First-principles data

We ran transition-state theory on r²SCAN+rVV10 (no better than guessing on published processes) on the initial uptake of (2,4-dimethylpentadienyl)(ethylcyclopentadienyl)ruthenium after the inhibitor acetylacetone (enol) (100 Pa; a full layer wherever it stays) on pristine TiN(100) compared to amorphous Si$_3$N$_4$ bearing NH$_2$ (4.3 nm⁻²) and NH (4.3 nm⁻²) (precursor partial pressure 10 Pa) (remark: this method missed its lab check on sticking probabilities; first steps on ideal surfaces, not a film's selectivity; one patch of a glass that a learned potential made; the limits are for a further step that takes 1 s or no time; the slab has a lower form; this approach missed its lab check on selectivity; uptake on Si3N4 may be too low; uptake on TiN(100) is rough) and found that its lower end of the estimated range of log10 of the TiN(100) versus Si$_3$N$_4$ uptake-rate ratio at 150 °C is -52.7 and its upper bound on log10(r_TiN(100)/r_Si$_3$N$_4$) at 150 °C is -45.0.